Calculated properties

Formula	Space group	System	Theory	Remark	Change in aluminum 2p binding energy from its perfect-crystal value [eV]
alpha-Al$_{2}$O$_{3}$	No. 167	Cu interstitial, charge +1, atom: Al with 6 O at 1.85 to 2.00 Å and 1 Cu at 2.18 Å, 2.2 Å from the defect	HSE06 ΔSCF on r2SCAN geometries	such values missed their lab check, which had only other elements	0.50
AlN	-	W substitutional on Al, charge +3, atom: Al with 4 N at 1.86 to 2.02 Å, 3.2 Å from the defect	HSE06 ΔSCF on r2SCAN geometries	such values missed their lab check, which had only other elements	1.71